DFT results

According to HSE06+D3(BJ), rhombohedral uranyl dichloride (R3̄m) has a calculated band gap E_g of 4.1 eV.

At the r2SCAN+D3(BJ)-ATM level, the (010) surface of monoclinic ordered Sc₀.₂In₀.₈N (Cm) (7.0-Å-thick slab) shows a calculated band gap E_g of 1.0 eV.

According to optB88-vdW, the (112̄0) surface of rhombohedral AsHgP (R3m) (8.7-Å-thick slab) has a calculated band gap E_g of 0.3 eV.

At the PBEsol level, the (001) surface of monoclinic HfO₄V (P2₁/c) (14.6-Å-thick slab) shows a calculated band gap E_g of 0.0 eV.